Simulation summary

Within hybrid DFT (HSE06), PbMn2F6 (P-31m) is found to have a theoretical Eg (direct) of 4.72 eV.
Within the RPA on a reaction (on r²SCAN's orbitals), omega-Zr is found to have a RPA energy release (−ΔE) for the H₂ uptake reaction of 1.74 eV per molecule.
Within DFT (r2SCAN), BeAlH5 (P21) is found to have a ΔHf of -0.1 eV/atom.
V₂Al₄O₉ (P3̄c1) was studied in r²SCAN+U+rVV10, where its largest atomic magnetic moment equals 1.52 Bohr magnetons, its saturation magnetic polarisation Js equals 0.00 T and its energy change from FM to the most stable non-FM ordering equals -2 meV per magnetic atom.